Formula & Space group & Method & Result \\
\hline
RhAu$_2$Zn$_6$ & C2/m, monoclinic & r2SCAN & rhodium 4d density of states at the Fermi energy per eV per rhodium atom 0.42; gold 5d density of states at the Fermi energy per eV per gold atom 0.043; zinc 3d density of states at the Fermi energy per eV per zinc atom 0.006 \\
Y$_2$Ti$_2$Fe$_{15}$ & R-3m, rhombohedral & r2SCAN & yttrium 4d density of states at the Fermi energy per eV per yttrium atom 0.34; titanium 3d density of states at the Fermi energy per eV per titanium atom 0.48; iron 3d density of states at the Fermi energy per eV per iron atom 0.36 \\
BaAgSnTe$_3$ & P2$_1$/m, monoclinic & r2SCAN+rVV10 & silver 4d density of states at the Fermi energy per eV per silver atom 0.076; barium 5d density of states at the Fermi energy per eV per barium atom 0.20; tin 5s density of states at the Fermi energy per eV per tin atom 0.50; tin 5p density of states at the Fermi energy per eV per tin atom 0.029; tellurium 5s density of states at the Fermi energy per eV per tellurium atom 0.007; tellurium 5p density of states at the Fermi energy per eV per tellurium atom 0.51 \\
Ca$_4$Rh$_2$CuZn & P-6m2, hexagonal & r2SCAN+rVV10 & calcium 3d density of states at the Fermi energy per eV per calcium atom 0.42; rhodium 4d density of states at the Fermi energy per eV per rhodium atom 0.58; copper 3d density of states at the Fermi energy per eV per copper atom 0.33; zinc 3d density of states at the Fermi energy per eV per zinc atom 0.017 \\